Computed values

w-AlN, O substituting for N complexed with O substituting for N, charge +1, spin 1/2, about Cs symmetry, nucleus: Al with 3 N at 1.88 to 1.91 Å and 1 O at 1.98 Å, 2.96 Å from the atom with the most spin, mean of 2 alike by hybrid DFT (HSE06) (remark: this charge is never the stable one; the isotropic part lacks core polarization) => smallest-magnitude principal value of the ²⁷Al hyperfine tensor 24.1 MHz, intermediate-magnitude principal value of the ²⁷Al hyperfine tensor 24.6 MHz, aluminum-27 A-tensor principal value with the largest magnitude 47.5 MHz
alpha-Al₂O₃, Hf substituting for Al complexed with Hf substituting for Al, charge 0, spin 1, about Ci symmetry, nucleus: Al with 6 O at 1.84 to 1.99 Å, 3.27 Å from the atom with the most spin, mean of 2 alike by hybrid DFT (HSE06) (remark: the ground state is unsure; the isotropic part lacks core polarization) => smallest-magnitude principal value of the ²⁷Al hyperfine tensor 12.4 MHz, intermediate-magnitude principal value of the ²⁷Al hyperfine tensor 12.6 MHz, aluminum-27 A-tensor principal value with the largest magnitude 13.9 MHz
α-quartz SiO₂ [P3₂21], Al substituting for Si complexed with Na at an interstitial site, charge +1, spin 1/2, about C1 symmetry, nucleus: Al with 4 O at 1.68 to 1.81 Å, part of the defect, 1.81 Å from the atom with the most spin by hybrid DFT (HSE06) (remark: HSE06, which gave the structure, may spread the hole too far; the isotropic part lacks core polarization) => smallest-magnitude principal value of the ²⁷Al hyperfine tensor -27.0 MHz, intermediate-magnitude principal value of the ²⁷Al hyperfine tensor -28.7 MHz, aluminum-27 A-tensor principal value with the largest magnitude -29.4 MHz
β-Ga₂O₃ [C2/m], Al substituting for Ga complexed with Ti substituting for Ga, charge 0, spin 1/2, on the Ga site with 6 O at a mean 2.00 Å and the Ga site with 6 O at a mean 2.00 Å, about C1 symmetry, nucleus: Al with 6 O at 1.87 to 2.00 Å, part of the defect, 3.04 Å from the atom with the most spin by hybrid DFT (HSE06) (remark: rough, as it's sensitive to the k-mesh; the isotropic part lacks core polarization) => smallest-magnitude principal value of the ²⁷Al hyperfine tensor 22.5 MHz, intermediate-magnitude principal value of the ²⁷Al hyperfine tensor 22.8 MHz, aluminum-27 A-tensor principal value with the largest magnitude 25.8 MHz